Simulation summary

PBEsol ΔSCF on r²SCAN+rVV10 geometries gives a Ru atom (bonded to 10 C, and to Si of the surface) of intact adsorbed RuCp2 on bare β-Si3N4 (10-10) surface (surface coverage 0.76 nm⁻²) (remark: not checked against measurements; less sure, as electrons probably drifted into a level that the hole pulls down; less sure for a transition metal in a compound) a core-level Ru 3d5/2 binding-energy shift (relative to Ru bonded to 10 C in gaseous RuCp2) of 2.04 eV.
rev-vdW-DF2 predicts that NbI5(ads) → NbI4(ads) + I(ads) on Si-terminated NbSi2(10-12) at an I precoverage of 5.2 nm⁻² (in-plane cell area 1.53 nm²) (remark: this method missed its lab check on clean surfaces' barriers; only an estimate, as no saddle converged; it binds differently on the clean surface) has an ETS(covered) − ETS(clean), both relative to the gas phase of 2.48 eV.
ωB97M-V/SMD//B3LYP-D4 predicts that the aqueous cleavage of the Si-Si bond of Si(SiH3)(OH)2-SiH3 (a cluster model of silicon) by F⁻ (no further explicit waters, etchant at 1 mol/L, associative path) (remark: this method missed its lab check; with so few waters the separated reactants lie too high, so the etchant seems too reactive) has a G(reactant complex) − G(separated reactants) at 25 °C of -38.8 kJ mol⁻¹, a free energy of the Si–F bond-forming transition state TS1 relative to the isolated reactants at 25 °C of -24.4 kJ mol⁻¹, a free energy of intermediate 1 (adduct) at 25 °C with respect to the separated reactants of -53.9 kJ mol⁻¹, a relative Gibbs energy of TS2 (Si-Si cleavage, 25 °C, separated reactants = 0) of -49.6 kJ mol⁻¹, a Gibbs free energy of the second intermediate (bond cleaved, new group on the central atom) relative to the separated reactants at 25 °C of -58.6 kJ mol⁻¹ and a Gibbs energy ΔG of transition state 3 (hydrogen transfer step) with respect to infinitely separated reactants at 25 °C of -53.9 kJ mol⁻¹.
r²SCAN+rVV10//rev-vdW-DF2 gives CH3CH(CH3)OH/Ir(111) (methylcyclopentadienyl precoverage 1.9 nm⁻²) (in-plane cell area 1.61 nm²) (remark: the same calculation in rev-vdW-DF2 missed its lab check on clean surfaces; the clean surface's cell may differ in width; it binds differently on the clean surface) a ΔΔE_ads vs. clean surface (positive = weaker binding) of 0.34 eV.
DFT-PBEsol gives ZnO (wurtzite), Sc content 12.5% of cation sites, compensating cation vacancies 6.25% of cation sites (unstressed, disorder represented by a single Zn39Sc6O48 quasirandom cell) (remark: the same calculation in r2SCAN+rVV10 missed its lab check) an ε∞ (E ⊥ c) of 4.53 and a high-frequency relative permittivity ε∞ along c of 4.61.
rev-vdW-DF2 predicts that the band of the symmetric C-H stretch of CH3 bonded to N (one mode per cell) at the reacting site after the step SiMe3(NMe2) → SiMe3* + NMe2* on O/Ru(0001) at θ = 1/4 ML, hcp hollow sites, (2×2) (in-plane cell area of 1.0 nm²) (remark: the product may have lower forms) has a ⟨d⟩ of the stretching bonds of 1.106 Å.
BEEF-vdW on rev-vdW-DF2 geometries predicts that an ordered monolayer of the sulfonic acid C8H18O3S (R-SO3H → RSO3* + H*, R = octyl, H* on a surface anion) on clean rutile GeO2(110) (remark: this kind of calculation missed its lab check; sensitive to the slab's thickness; at one density or more, not every molecule is bonded to the surface) has a surface coverage that minimizes the energy per molecule (out of 2.8, 3.74 and 4.2) of 2.80 molecules/nm².
HSE06 on r²SCAN geometries gives an O atom (bonded to 3 Ga; 3.21 Å from the defect) at an O vacancy holding two H (charge 0; as two H on metals; the missing O was bonded to 2 In and 1 Ga; nearest metals Ga at 1.7 Å, In at 2.2 Å, In at 2.2 Å, In at 3.6 Å and Ga at 3.7 Å) in amorphous indium gallium oxide with an atomic In:Ga ratio of 1:1 (remark: such values missed their lab check; a learned potential made the glass) a C_Q(¹⁷O) of 5.96 MHz.
PBEsol ΔSCF on HSE06 geometries predicts that an In atom (bonded to 5 O at 2.04 to 2.32 Å; 3.2 Å from the defect's centre; 0.9 Å into the amorphous InGaZnO4 from the interface) at an O vacancy with added N (charge +4; spin moment 1 μB; 3.4 Å into the amorphous InGaZnO4 from the interface) in a stack of amorphous InGaZnO4 capped with amorphous Al2O3 (remark: atoms' shifts narrowly missed their lab check; one small model of the interface; includes a wider rearrangement of the stack; an unsure alignment; atoms move off their sites; the defect has rebonded away from its first site) has an initial-state In 3d binding energy shift relative to the same atom in the defect-free structure of 0.61 eV and a final-state contribution to the In 3d core-level shift relative to the same atom without the defect of -0.18 eV.
DFT (r2SCAN) gives an O atom (bonded to 4 In at 2.15 to 2.28 Å) in amorphous In-Ga-Zn oxide (In:Ga:Zn = 2:1:3) (defect-free, quenched sample 3) (remark: such values missed their lab check; a learned potential made the glass) a C_Q(¹⁷O) of 0.94 MHz and an EFG tensor asymmetry of 0.37.
G0W0@ωB97X-D3(BJ)//ωB97X-D3(BJ) gives gaseous RuCl(CO) (name: carbonylchlororuthenium) (remark: not checked against measurements; a ground state's spin is unsure) a binding energy of occupied level 1, counted from the highest, with levels of like energy grouped of 9.3 eV, a binding energy of occupied level 2, counted from the highest, with levels of like energy grouped of 9.8 eV, a binding energy of occupied level 3, counted from the highest, with levels of like energy grouped of 9.9 eV, a binding energy of occupied level 4, counted from the highest, with levels of like energy grouped of 11.2 eV, a binding energy of occupied level 5, counted from the highest, with levels of like energy grouped of 11.4 eV and a binding energy of occupied level 6, counted from the highest, with levels of like energy grouped of 11.8 eV.
r²SCAN on HSE06 geometries predicts that a defect pair of a Ga-for-Al substitution and a Zr-for-Al substitution in w-AlN (charge 0, spin 1/2, about Cs symmetry, nucleus: Al with 4 N at 1.85 to 1.90 Å, 3.21 Å from the atom with the most spin, mean of 2 alike) (remark: the sign means little, as η is near 1) has a ²⁷Al CQ of 2.26 MHz.